First-principles data

crystal	space group	case	method	remark	average volume per atom [Å^3/atom]
AuAgSn₄	I4̄m2	-	r²SCAN	-	24.3
BaZn₂Bi₂	P3̄m1	-	GGA-PBEsol	-	30.1
AuAlO2	I-42d	-	r2SCAN+rVV10	-	12.8
PtNb₂Te₆	C2/m	at 2 GPa	r2SCAN+rVV10	-	26.0
Sc₃UCo₆Ge₂	P3m1	+1% biaxial strain in the (0001) plane	PBEsol+SOC	-	13.8
C₄H₆N₂Te₂Ge	Pmmn	-	HSE06+D3	-	17.6
Ta₃Nb₄Co₆	R3̄m	-	PET-OMat-S (machine-learned potential)	-	14.4
SiGe₅O₁₂	Cm	-	PET-MAD-S 1.6 (machine-learned potential)	-	14.4
Mg2VO3	Immm	+1% uniaxial strain along [010]	PET-OMat-S+D3(BJ) (machine-learned potential)	-	9.8
ordered Al₀.₅Ga₀.₅B₂	C2/m	-	GGA-PBEsol	-	8.9
CsPtF₆	R3̄m	-	PET-MAD-S 1.6 (machine-learned potential)	-	18.4
L12 titanium trialuminide	-	-	HSE03	-	15.5
CaBiSbB₂O₇	R3	-	HSE	-	12.6
Sc₄AsS₄	C2/m	-	GGA-PBEsol	-	19.6
NaGaGeO₄	I4̄	-	PBEsol+D3(BJ)	doubtful: it relaxed to a cell whose proportions differ from the given one's by over 8%	13.6
ScBi3Sb2Te9	P3m1	+0.5% uniaxial strain along [11-20]	HSE06+D3	-	33.1